First-principles data

PET-OMat-S (machine-learned potential) run on Fe3MnB2 [Fmm2] finished: ΔH_f = -0.31 eV per atom
r2SCAN run on rock salt yttrium monoselenide finished: ρ_calc = 5.838 g/cc, mean nearest-neighbour (NN) spacing = 2.879 angstrom, cell length a = 5.759 angstrom, average distance from the Y site to its 6 nearest neighbors = 2.879 angstrom; vs experimental value: a = 5.711 Å (NaCl type, 298 K)
PBE run on ordered Si2.25Ge0.75N4 [P1] finished: cell length a = 5.740 angstrom, b-axis lattice constant = 7.924 angstrom, length of lattice vector c = 7.944 angstrom, ρ_calc = 3.683 g/cc, mean nearest-neighbour (NN) spacing = 1.752 angstrom, smallest first-neighbour distance of nitrogen = 1.722 angstrom
HSE06@PBE run on Cd3Zn3Se2Te4 [P3m1], [1-100] axis strained by +3%, remaining dimensions unchanged finished: computed minimum direct energy gap = 0.761 eV